According to r²SCAN+rVV10+SOC, Se substituting for P in Ni8In2P (P4/mmm) (1 in 4) has an energy of substitution of 1.65 eV.